DFT results

rev-vdW-DF2 gives the reaction Ru(PhEt)(chd)* → Ru(cyclo[C(CHCH3)CHCHCHCHCH])(chd)* + H* on Ru(0001) precovered with 5.0 H per nm² (1.59 nm² cell, PhEt: ethylbenzene, chd: 1,3-cyclohexadiene) (remark: the search may have missed a lower arrangement of the layer) a C–H distance in the transition state, breaking bond of 1.47 angstrom, an imaginary frequency of the transition state (magnitude, rigid slab) of 847 cm⁻¹, a net Bader charge on the adsorbate in the activated complex of -0.16 e and a ΔZPE‡ (forward) of -0.14 eV.